With r2SCAN meta-GGA, we obtain for the tetragonal ZnP2(101) surface (terminated by Zn (out of ZnP), with P (out of ZnP) and P beneath, from the bulk band edges) an electron affinity of 3.72 eV.
Calculations on Al on Si's site next to N on O's site in HfSiO4 [I41/amd] with HSE06 hybrid DFT yield a transition level above valence band (-1/-2) of 3.37 eV and a transition level below conduction band (-1/-2) of 3.87 eV.
Calculations on the Ag2NiGaF7(011) surface [Imma, #74] (F-terminated, with 2 F, Ni2Ga (out of AgNi2Ga) and 2 F beneath, from the bulk band edges) with HSE06 hybrid DFT yield an ionization potential of 7.74 eV.
With r2SCAN meta-GGA, we obtain for the MnAl6(110) surface [Cmcm, #63] (Al-terminated, with 2 Al beneath) an outer atoms move out from slab middle (Al) of -0.08 Å.